Computed values

| Compound | Space group | Method | Remark | Energy of mixing from BaPdS2 and BaPdSe2 in the Cmcm structure [meV/atom] |
|---|---|---|---|---|
| BaPdSeS | P21/m | hybrid DFT (HSE06) | doubtful: it includes the strain energy of another functional's geometry | 4.228 |